Simulation summary

When one H2O molecule in amorphous GeSe (at one cell's bottleneck, centred 2.62 Å from the nearest atom of the undisturbed glass, closest contact H to Se 2.33 Å) is calculated with PBE0-D3(BJ) on r2SCAN+rVV10 geometries (remark: not checked against measurements; a learned potential made the glass), the activation energy of permeability (peak of the lowest-barrier path across the glass, gas-phase reference) is 0.06 eV and the diffusion barrier (highest point on the lowest-barrier path through the glass, relative to the lowest-energy site) is 0.68 eV.
When one H2 molecule in a-La2Si2O7 is calculated with PBE0-D3(BJ) on r2SCAN+rVV10 geometries (remark: not checked against measurements; a learned potential made the glass; in some cells a lower path may be missing, or the barrier is only a lower bound for its path, or a structure isn't fully relaxed, or the top is approximate, as no saddle converged), the median E_a for permeation (highest transition state on the easiest route through the glass vs. the free gas, n = 5 cells) is 0.88 eV and the diffusion energy barrier ΔE_diff (top of the easiest pathway through the glass, with the lowest-energy site as zero), median value for 5 cells is 1.02 eV.
We ran PBE0-D3(BJ) on r2SCAN+rVV10 geometries on one Ar atom in amorphous SiOₓ with x = 1.5 (modelled as Si44O66) (at one cell's bottleneck, in a ring of 10 Si and 9 O atoms, centred 2.53 Å from the nearest atom of the undisturbed glass, closest contact Ar to O 2.73 Å) (remark: not checked against measurements; the glass is a bond-switching model) and found that its activation energy of permeability (peak of the lowest-barrier path across the glass, gas-phase reference) is 0.34 eV and its diffusion barrier (highest point on the lowest-barrier path through the glass, relative to the lowest-energy site) is 0.56 eV.
We ran rev-vdW-DF2 on r2SCAN+rVV10 geometries on one triplet O2 molecule in amorphous Ga2O3 (at one cell's bottleneck, in a ring of 6 Ga and 6 O atoms, centred 1.56 Å from the nearest atom of the undisturbed glass, closest contact O to O 2.32 Å) (remark: not checked against measurements; a learned potential made the glass; bonds of the glass change; the search can miss sites where the gas takes an electron or reacts) and found that its activation energy of permeability (peak of the lowest-barrier path across the glass, gas-phase reference) is 3.16 eV and its diffusion barrier (highest point on the lowest-barrier path through the glass, relative to the lowest-energy site) is 2.23 eV.
When one HCl molecule in a-GeS2 is calculated with r2SCAN+rVV10 (remark: not checked against measurements; a learned potential made the glass; for the intact gas, which may also react with the glass; may be too low, as a cell with no path isn't counted; in some cells the top is approximate, as no saddle converged), the median E_a for permeation (highest transition state on the easiest route through the glass vs. the free gas, n = 4 cells) is 0.36 eV, the activation energy for permeation with ZPE correction (peak of the most favourable route through the glass, measured from the free gas, median across 4 cells) is 0.41 eV, the diffusion energy barrier ΔE_diff (top of the easiest pathway through the glass, with the lowest-energy site as zero), median value for 4 cells is 0.77 eV and the ZPE-corrected diffusion barrier (highest point on the lowest-barrier path through the glass, relative to the most stable site, median of 4 cells) is 0.78 eV.
When one triplet O2 molecule in a-ZrSiO4 (at one cell's bottleneck, in a ring of 2 Zr, 4 Si and 6 O atoms, centred 1.7 Å from the nearest atom of the undisturbed glass, closest contact O to O 2.41 Å) is calculated with rev-vdW-DF2 on r2SCAN+rVV10 geometries (remark: not checked against measurements; a learned potential made the glass; the search can miss sites where the gas takes an electron or reacts), the activation energy of permeability (peak of the lowest-barrier path across the glass, gas-phase reference) is 2.17 eV and the diffusion barrier (highest point on the lowest-barrier path through the glass, relative to the lowest-energy site) is 2.34 eV.
We ran rev-vdW-DF2 on r2SCAN+rVV10 geometries on one H2 molecule in a-In2O3 (at one cell's bottleneck, in a ring of 4 In and 4 O atoms, centred 1.81 Å from the nearest atom of the undisturbed glass, closest contact H to O 1.89 Å) (remark: not checked against measurements; a learned potential made the glass; bonds of the glass change; for the intact gas, which may also react with the glass) and found that its activation energy of permeability (peak of the lowest-barrier path across the glass, gas-phase reference) is 1.66 eV and its diffusion barrier (highest point on the lowest-barrier path through the glass, relative to the lowest-energy site) is 1.02 eV.
When one He atom in a-TiSi2O6 (at one cell's bottleneck, in a ring of 2 Ti, 4 Si and 6 O atoms, centred 2 Å from the nearest atom of the undisturbed glass, closest contact He to O 2.32 Å) is calculated with r2SCAN+rVV10 (remark: not checked against measurements; a learned potential made the glass), the activation energy of permeability (peak of the lowest-barrier path across the glass, gas-phase reference) is 0.26 eV and the ZPE correction to the permeation barrier is 0.04 eV.
When one Ar atom in amorphous CaMgSi2O6 (at one cell's bottleneck, in a ring of 2 Ca, 3 Si and 5 O atoms, centred 1.09 Å from the nearest atom of the undisturbed glass, closest contact Ar to O 2.67 Å) is calculated with PBE0-D3(BJ) on r2SCAN+rVV10 geometries (remark: not checked against measurements; a learned potential made the glass; bonds of the glass change; a lower path may be missing), the activation energy of permeability (peak of the lowest-barrier path across the glass, gas-phase reference) is 3.57 eV and the diffusion barrier (highest point on the lowest-barrier path through the glass, relative to the lowest-energy site) is 2.73 eV.
We ran r2SCAN+rVV10 on one H2 molecule in a-Zr2Al2O7 (at one cell's bottleneck, in a ring of 3 Al, 1 Zr and 4 O atoms, centred 1.64 Å from the nearest atom of the undisturbed glass, closest contact H to O 1.76 Å) (remark: not checked against measurements; a learned potential made the glass; for the intact gas, which may also react with the glass; a lower path may be missing) and found that its activation energy of permeability (peak of the lowest-barrier path across the glass, gas-phase reference) is 2.24 eV, its diffusion barrier (highest point on the lowest-barrier path through the glass, relative to the lowest-energy site) is 2.13 eV and its ZPE correction to the permeation barrier is 0.22 eV.
We ran r2SCAN on r2SCAN+rVV10 geometries on one Ar atom in a-LaAlO3 (remark: not checked against measurements; a learned potential made the glass; in some cells one of the path's saddles is unconfirmed, so the barrier may be too low) and found that its median E_a for permeation (highest transition state on the easiest route through the glass vs. the free gas, n = 5 cells) is 3.61 eV.